tetragonal Ba₂AgSbO₆ (I4/m, tetragonal) was studied in r2SCAN, where its unit cell dimension a equals 5.629 Å, its unit-cell parameter c equals 9.214 Å, its crystal density equals 6.828 g/cm^3, its mean distance to the closest neighbouring atom equals 2.156 Å and its average bond length from Ba to its 8 closest atoms equals 2.821 Å.

Ti substituting for Cr in WCr2 (Fd-3m) (1 in 16) was studied in r2SCAN, where its unit cell dimension a equals 6.796 Å, its average distance from the dopant site to its 6 nearest neighbors equals 2.475 Å and its per-atom volume change ΔV/V0 equals 1.426 %.

The B_C defect (site 2 of 8) in trigonal MoSi₇C₈ (P3m1, trigonal) (4.17% B substitution) was studied in PBEsol, where its unit cell dimension a equals 3.094 Å, its unit-cell parameter c equals 20.71 Å, its average distance from the dopant site to its 4 nearest neighbors equals 1.937 Å and its per-atom volume change ΔV/V0 equals 0.902 %.

The Ge_As defect (site 4 of 4) in monoclinic GaAl₄PAs₄ (Cm, monoclinic) (on 1 of 16 sublattice sites) was studied in r2SCAN, where its unit cell dimension a equals 20.75 Å, its lattice constant b equals 3.977 Å, its unit-cell parameter c equals 5.651 Å, its average distance from the dopant site to its 4 nearest neighbors equals 2.441 Å and its per-atom volume change ΔV/V0 equals 0.295 %.

Within r2SCAN, the Re_Ta defect in D022 TaAl₃ (on 1 of 9 sublattice sites) is found to have a unit cell dimension a of 3.832 Å, a unit-cell parameter c of 8.448 Å, an average distance from the dopant site to its 12 nearest neighbors of 2.788 Å and a per-atom volume change ΔV/V0 of -0.867 %.

Within r2SCAN, orthorhombic Ba₂CuO₃ (Immm, orthorhombic) is found to have a unit cell dimension a of 3.800 Å, a lattice constant b of 4.118 Å and a unit-cell parameter c of 13.05 Å.

Within HSE06, CsCaSbBr6 (P312) is found to have a unit cell dimension a of 7.453 Å, a unit-cell parameter c of 8.095 Å, a crystal density of 3.301 g/cm^3, a mean distance to the closest neighbouring atom of 2.924 Å and a smallest interatomic separation of 2.817 Å.

Within r2SCAN, Ti4C3As (P63/mmc) is found to have a unit cell dimension a of 3.141 Å and a unit-cell parameter c of 21.91 Å.